Simulation summary

crystal, case, functional, remark, log₁₀ of the forward rate constant k_f (s⁻¹) at 200 °C, log₁₀ of the forward rate constant k_f (s⁻¹) at 300 °C, log₁₀ of the forward rate constant k_f (s⁻¹) at 400 °C, "log10(reaction probability per collision from the gas) at 300 °C, site blocking by the layer ignored"
reaction Ru(dmbd)(CO)3* → Ru(CO)3* + dmbd* on Ru(10-15) precovered with 5.9 O per nm², "1.69 nm² cell, dmbd: 2,3-dimethylbutadiene", harmonic transition-state theory on r²SCAN+rVV10//rev-vdW-DF2, "the same calculation in rev-vdW-DF2 missed its lab check on clean surfaces' barriers; the layer rearranges into a higher form than its reference, and a lower one may exist; the search may have missed a lower arrangement of the layer; a lower path, on which other bonds change too, may exist; DFT didn't follow the whole path; may be too fast, as any rise to the separated fragments isn't counted", 0.8, 3.3, 5.0, 0.0